LDA predicts that SnSiO4 (space group C2) has a computed energy gap of 2.69 eV.
PBE predicts that Sn2CO6 (space group C2) (remark: doubtful) has a hole effective mass mh* harmonically averaged over directions of 3.447 mₑ.